First-principles data

* ordered WS0.5Se1.5 in P3m1, uniaxial strain ∥ [1-100]: +1%: PBE+D3(BJ) unit-cell edge length a 3.266 angstrom, c-axis lattice parameter 12.59 angstrom, D_calc 9.138 g/cc, avg. NN distance r_NN 2.493 angstrom, distance from tungsten to the closest atom in its first coordination shell 2.420 angstrom, first-shell W bond distance (max.) 2.543 angstrom
* Sn4SSe4Te3 in Pm: HSEsol calculated energy gap 0.00 eV
* NbWS4 in Cm: GFN1-xTB (tight binding) incompressibility 57 GPa
* Fe6GaAs in P-6m2, magnetic ordering: ferromagnetic: GGA-PBE formation energy -0.07 eV/atom
* ordered Ge0.2Si0.8C in R3m: r²SCAN+rVV10 N(E) within ~0.2 eV of E_F 0.158 states/eV per atom
* ordered InSe0.75S0.25 in P3m1: GW (G0W0 from PBE) calculated minimum direct band gap 1.069 eV
* ordered In0.4Ga0.6Sb in R3m: GGA-PBEsol N(E) within ~0.2 eV of E_F 0.036 states/eV per atom
* CoCu3 in P63/mmc: SCAN calculated energy gap 0.00 eV
* Ir3Co5 in Cmm2: PW91 N(E) within ~0.2 eV of E_F 1.453 states/eV per atom, spin polarization P close to the Fermi level -5.42 %, largest atomic spin magnetic moment 1.243 μB
* Pb4Ti2Sb2O13 in Imm2, under biaxial strain of +1.5% in the (100) plane: GGA-PBE unit-cell edge length a 7.357 angstrom, b lattice parameter 7.589 angstrom, c-axis lattice parameter 10.75 angstrom, D_calc 7.612 g/cc, avg. NN distance r_NN 2.062 angstrom, distance from lead to the closest atom in its first coordination shell 2.304 angstrom
* RuWO5 in Amm2: GGA-PBEsol N(E) within ~0.2 eV of E_F 0.243 states/eV per atom
* 2H-Si, under biaxial strain of +1.5% in the (0001) plane: GGA-PBEsol wavenumber of the lowest-lying optical phonon at the Brillouin zone centre (negative if imaginary) 94.85 cm-1
* LiNiO2 in I41/amd: GGA-PBE D_calc 4.849 g/cc, avg. NN distance r_NN 1.922 angstrom, unit-cell edge length a 4.007 angstrom, c-axis lattice parameter 8.328 angstrom, minimum distance from Ni to any other atom 1.892 angstrom; vs experiment: LiNiO2 (R-3m): density 4.78 g/cm³
* Cs2Rb2Cl3Br in P4mm, +0.8% biaxial strain in the (100) plane: PBE+D4 calculated energy gap 4.57 eV
* O3-NaCoO2 in R-3m, uniaxial strain ∥ [1-100]: +3%: GGA-PBEsol (remark: doubtful) total (electronic + ionic) dielectric constant 11.5
* CuCrO2 in C2/m, uniaxial strain ∥ [001]: +2.4%: r²SCAN m_e* 0.81 m₀
* ordered TiSn0.5Ge0.5O4 in Cmm2: GGA-PBEsol formation energy -2.42 eV/atom
* CaFeO2 in P4/mmm: WC net magnetic moment μ 0.76 μB per atom
* CsCrMo2O8 in P-3m1: r²SCAN largest atomic spin magnetic moment 2.800 μB
* ordered PbS0.5Se0.5, isolated sheet: r²SCAN (remark: doubtful) m_e* 0.14 m₀
* SnMgO2, sheet, -1.5% uniaxial strain along a shortest lattice vector: PET-OMat-S+D3(BJ) (machine-learned potential) strain energy E_s 0.981 meV atom⁻¹, 2D uniaxial stress σ (positive in tension) -0.535 N/m
* HfZrSnS6 in P3m1, +2% biaxial strain parallel to (0001), zero out-of-plane strain: HSE06@PBE calculated minimum direct band gap 2.601 eV
* C5Si9 in R3m: PET-OMAD-S (machine-learned potential) formation energy 0.42 eV/atom
* VCo2 in P-3m1: GGA-PBEsol D_calc 8.543 g/cc, avg. NN distance r_NN 2.464 angstrom, unit-cell edge length a 2.496 angstrom, c-axis lattice parameter 6.084 angstrom, average distance from the Co site to its 12 nearest neighbors 2.487 angstrom
* AgCoO2 in P4/mmm: SCAN (remark: not the ground state) calculated energy gap 0.00 eV
* GaAlO3 in R-3, R-3 ordering, 25% unlike pairs: PET-OMAD-S (machine-learned potential) cell volume per atom 9.1 Å³/atom
* CdZnTe2 in P-4m2, -1.2% biaxial strain in the (110) plane: bond-order (force field) wavenumber of the lowest-lying optical phonon at the Brillouin zone centre (negative if imaginary) 89.26 cm-1
* GaPSe4 in I-4: GLLB-SC calculated minimum direct band gap 3.127 eV
* SnO2 in P63mc, under biaxial strain of +4.5% in the (0001) plane: PBE+D3(BJ) unit-cell edge length a 3.377 angstrom, D_calc 6.267 g/cc, avg. NN distance r_NN 2.157 angstrom, distance from tin to the closest atom in its first coordination shell 2.150 angstrom, first-shell Sn bond distance (max.) 2.171 angstrom, (0001) out-of-plane strain -8.159 %; vs experiment: unstrained SnO2 (P42/mnm): density 7 g/cm³ (288 to 298 K)
* Ba2Mn3As2O2 in I4/mmm: GGA-PBEsol (remark: not the ground state) formation energy -1.26 eV/atom
* ordered Sn0.25Ge0.75O2 in P2, uniaxial strain ∥ [001]: +1%: r²SCAN cell volume per atom 9.9 Å³/atom
* ordered MnSe0.75Te0.25, isolated sheet, uniaxial strain of -0.75% parallel to the shortest primitive vector: WC (remark: doubtful) vacuum work function 4.06 eV